Computed values

1T-NbSe2 by RPA@r²SCAN -> ΔEf -0.9 eV atom⁻¹
Pt3AgAu intermetallic [P1] by r2SCAN -> ΔEf 0.0 eV atom⁻¹